DFT results

1. InGaZnO4 in P2/m, Al on Zn's site, Ga and Zn ordered in rows, charge +1, Cs symmetry, local vibrational mode: the 2nd highest of 2: r²SCAN (remark: may lie within the host's longitudinal optical band) KE(O)/KE(mode) for O at 1.79 Å from defect Al (higher ratio of 2 such atoms) 0.32, KE(O)/KE(mode) for O at 1.79 Å from defect Al (lower ratio of 2 such atoms) 0.23, mode kinetic energy fraction on the defect Al 0.20, fraction of the mode's kinetic energy on one O atom 1.84 Å from the defect Al atom 0.02, fraction of the mode's kinetic energy on one O atom 1.82 Å from the defect Al atom 0.02